DFT results

When the (10-10) facet of ScO (R-3m, rhombohedral) (film thickness 9.5 Å) is calculated with DFT-PBEsol, the specific surface energy is 1.28 J/m2.

When the (10-10) surface of Ca2RhIn3 (P63/mmc) (15.3 Å film) is calculated with DFT (r2SCAN), the specific surface energy is 0.76 J/m2.

We ran HISS on the (010) facet of MnFe2Ni3 (Amm2, orthorhombic) (film thickness 5.2 Å) (remark: doubtful: it includes the strain energy of another functional's geometry) and found that its specific surface energy is 1.23 J/m2.

When the (11-20) surface of Mg2HgZnTe4 (P3m1) (4.5 Å film) is calculated with DFT (r2SCAN), the specific surface energy is 0.23 J/m2.

When the (110) facet of MgAg2Cu (Fm-3m, cubic) (film thickness 11.1 Å) is calculated with DFT (r2SCAN), the specific surface energy is 1.05 J/m2.

When the (10-10) facet of La3AuAl3Si2 (P-62m, hexagonal) (film thickness 6.2 Å) is calculated with DFT (r2SCAN), the specific surface energy is 0.94 J/m2.

We ran DFT (LDA) on the (110) facet of Cs2RbScF6 (Fm-3m, cubic) (film thickness 13.2 Å) (remark: doubtful: it includes the strain energy of another functional's geometry) and found that its specific surface energy is 0.34 J/m2.

When the (100) facet of Hf2TiNbN4 (I-4m2, tetragonal) (film thickness 11.0 Å) is calculated with MACE-MPA-0 (machine-learned potential), the specific surface energy is 1.27 J/m2.

We ran r²SCAN+D3(BJ) on the (11-20) facet of Sc2SnN (R-3m, rhombohedral) (film thickness 4.9 Å) and found that its specific surface energy is 1.80 J/m2.

When the (110) facet of In2SnBr2I2 (C2/m, monoclinic) (film thickness 12.4 Å) is calculated with DFT (r2SCAN), the specific surface energy is 0.11 J/m2.

When the (010) facet of Ta5Mo3 (C2/m, monoclinic) (film thickness 4.8 Å) is calculated with EAM (force field), the specific surface energy is 2.46 J/m2.

We ran hybrid DFT (HSE06) on the (100) surface of GaAlNAs (Pmn21) (5.2 Å film) (remark: doubtful: it includes the strain energy of another functional's geometry) and found that its specific surface energy is 0.85 J/m2.

When the (110) facet of Mo2RhNi (Pmmm, orthorhombic) (film thickness 6.6 Å) is calculated with HISS (remark: doubtful: it includes the strain energy of another functional's geometry), the specific surface energy is 2.88 J/m2.

When the (110) facet of half-Heusler TmAuSn (film thickness 4.7 Å) is calculated with PBEsol+SOC, the specific surface energy is 1.04 J/m2.

We ran hybrid DFT (HSE06) on the (100) facet of InNiO3 (Pnma, orthorhombic) (film thickness 10.6 Å) (remark: doubtful: it includes the strain energy of another functional's geometry) and found that its specific surface energy is 1.21 J/m2.

When the (010) facet of Cd2Zn3S5 (Cm, monoclinic) (film thickness 7.8 Å) is calculated with SevenNet-l3i5 (machine-learned potential), the specific surface energy is 0.37 J/m2.

We ran PET-OMAD-S (machine-learned potential) on the (11-20) facet of Ti4GaC2S (P-6m2, hexagonal) (film thickness 4.7 Å) and found that its specific surface energy is 2.50 J/m2.

We ran DFT (r2SCAN) on the (100) facet of AgBiSF2 (Cmcm, orthorhombic) (film thickness 3.8 Å) and found that its specific surface energy is 0.20 J/m2.

We ran PET-OMat-S (machine-learned potential) on the (100) facet of WAlO4 (Cmmm, orthorhombic) (film thickness 15.9 Å) and found that its specific surface energy is 2.37 J/m2.

We ran AM05 on the (001) facet of CaMgIn (Pnma, orthorhombic) (film thickness 17.5 Å) (remark: doubtful: it includes the strain energy of another functional's geometry) and found that its specific surface energy is 0.90 J/m2.

We ran PET-OMAD-S (machine-learned potential) on the (11-20) facet of BaSrZn2Sn2 (P-3m1, trigonal) (film thickness 9.2 Å) and found that its specific surface energy is 0.70 J/m2.

We ran SOGGA on the (010) facet of Ca2Mg3Au2Ga (Cm, monoclinic) (film thickness 8.7 Å) (remark: doubtful: it includes the strain energy of another functional's geometry) and found that its specific surface energy is 0.99 J/m2.

We ran AM05 on the (001) surface of Sc2InN (Cmcm) (6.7 Å film) (remark: doubtful: it includes the strain energy of another functional's geometry) and found that its specific surface energy is 1.16 J/m2.

We ran r²SCAN+SOC on the (110) facet of Hf3MoRu2 (P4/mmm, tetragonal) (film thickness 9.1 Å) (remark: doubtful: it includes the strain energy of another functional's geometry) and found that its specific surface energy is 2.52 J/m2.

When the (010) facet of Sc5ZrP6 (C2/m, monoclinic) (film thickness 16.7 Å) is calculated with r²SCAN+SOC (remark: doubtful: it includes the strain energy of another functional's geometry), the specific surface energy is 1.61 J/m2.

We ran vdW-DF-C09 on the (11-20) facet of LiBaAlF6 (P312, trigonal) (film thickness 10.3 Å) (remark: doubtful: it includes the strain energy of another functional's geometry) and found that its specific surface energy is 0.76 J/m2.

We ran TM on the (010) facet of V3Cr (Immm, orthorhombic) (film thickness 4.1 Å) (remark: doubtful: it includes the strain energy of another functional's geometry) and found that its specific surface energy is 3.17 J/m2.

When the (100) surface of Hf2Zn (I4/mmm) (9.6 Å film) is calculated with DFT (r2SCAN), the specific surface energy is 2.08 J/m2.

When the (001) facet of trirutile-type NiTa2O6 (film thickness 18.0 Å) is calculated with PET-OMat-S (machine-learned potential), the specific surface energy is 2.11 J/m2.

When the (110) facet of RuPdAs (F-43m, cubic) (film thickness 6.1 Å) is calculated with hybrid DFT (HSE06) (remark: doubtful: it includes the strain energy of another functional's geometry), the specific surface energy is 1.45 J/m2.

When the (11-20) facet of Pt3Cu4 (R3m, rhombohedral) (film thickness 6.7 Å) is calculated with r²SCAN+D3(BJ) (remark: doubtful: it includes the strain energy of another functional's geometry), the specific surface energy is 2.50 J/m2.

We ran WC on the (110) facet of V3Mo (Fm-3m, cubic) (film thickness 4.2 Å) (remark: doubtful: it includes the strain energy of another functional's geometry) and found that its specific surface energy is 2.96 J/m2.